Simulation summary

With DFT-PBEsol, we obtain for the (01-15) face of zirconium iridium aluminum germanide (Zr<sub>2</sub>Ir<sub>3</sub>AlGe) (R3m, No. 160) (remark: may be polar) a specific surface energy of 2.09 J/m^2.
With DFT-r2SCAN, we obtain for the (01-12) face of Ni<sub>3</sub>Pt<sub>2</sub>Ga<sub>10</sub> intermetallic (R-3m, No. 166) (non-spin-polarized) a specific surface energy of 1.11 J/m^2.
Calculations on the (11-21) face of thallium tungsten oxide (Tl<sub>2</sub>WO<sub>6</sub>) (P321, No. 150) with DFT-r2SCAN yield a specific surface energy of 0.68 J/m^2.
Calculations on the (10-1) Ba<sub>2</sub>SiTe<sub>4</sub> surface (P2<sub>1</sub>/m, No. 11) with r2SCAN+rVV10 yield a specific surface energy of 0.30 J/m^2.
With r2SCAN+rVV10, we obtain for the (01-12) surface of B2AsP (P3m1) (remark: may be polar) a specific surface energy of 2.09 J/m^2.
Calculations on the (100) Zn<sub>8</sub>Cu<sub>16</sub>BiSi<sub>7</sub>Te<sub>31</sub>I surface (Cm, No. 8) with DFT-r2SCAN (remark: may be polar) yield a specific surface energy of 0.38 J/m^2.
Calculations on the (111) Sn<sub>3</sub>In<sub>8</sub>Zn<sub>4</sub>MoP<sub>16</sub> surface (P-4m2, No. 115) with DFT-r2SCAN (remark: perhaps lowered by a distortion) yield a specific surface energy of 0.87 J/m^2.
With DFT-r2SCAN, we obtain for the (102) FeB-type PtY surface a specific surface energy of 1.29 J/m^2.